{"formula": "In2Se", "sg": "P-3m1", "case": "(0001) surface, 11.1 Å film", "xc": "r²SCAN", "density of states within about 0.2 eV of the Fermi level [states/eV per atom]": 0.419}
{"formula": "orthorhombic BaAsF", "sg": "Cmcm", "case": "(110) slab, 8.5 Å thick film", "xc": "HSE06", "remark": "doubtful", "density of states within about 0.2 eV of the Fermi level [states/eV per atom]": 0.226}